DFT results

Within r2SCAN, Sᵢ in MgRu₂O₆ (magnesium ruthenium oxide) (P4₂/mnm, no. 136) (remark: with the framework broken) is found to have a binding energy of an extra sulfur atom to the host lattice of -0.12 eV.
Within r2SCAN, Sᵢ in Zr₆O₂N (Pnnm, no. 58) (remark: with one O atom pushed out of its site, with the framework broken) is found to have a binding energy of an extra sulfur atom to the host lattice of 1.90 eV.
Within r2SCAN, Sᵢ in Ti₈C₃N₂ (C2/m, no. 12) is found to have a binding energy of an extra sulfur atom to the host lattice of 2.08 eV, a lattice volume expansion due to a single sulfur interstitial of 12.3 Å³ and a S-induced change in net cell magnetic moment (one atom added) of 0.00 Bohr magnetons.
Within PBEsol, Sᵢ in TiV₂C₂ (titanium vanadium carbide) (Immm, no. 71) is found to have a binding energy of an extra sulfur atom to the host lattice of 0.95 eV, a lattice volume expansion due to a single sulfur interstitial of 9.1 Å³ and a S-induced change in net cell magnetic moment (one atom added) of 0.00 Bohr magnetons.